First-principles data

[r²SCAN+rVV10] shorted FeCAP made of (001)-oriented Pca21 Hf0.5Zr0.5O2 and (111)-oriented, titanium-terminated TiN electrodes, 8 cation planes thick, ordered alloy, rock-salt TiN strained to fit the film, abrupt single-domain model, polarization counted from cubic fluorite, with 1 O removed for each outermost cation at its top interface, polarized away from the top interface, planes counted from the interface that the polarization points away from (remark: not checked against measurements; the film became distorted at an interface): layer-resolved density of states at E_F for cation layer 1 = 0.48 per eV per cation, layer-resolved density of states at E_F for cation layer 2 = 0.027 per eV per cation, layer-resolved density of states at E_F for cation layer 3 = 0.0031 per eV per cation, layer-resolved density of states at E_F for cation layer 4 = 0.00033 per eV per cation, layer-resolved density of states at E_F for cation layer 5 = 0.00087 per eV per cation, layer-resolved density of states at E_F for cation layer 6 = 0.013 per eV per cation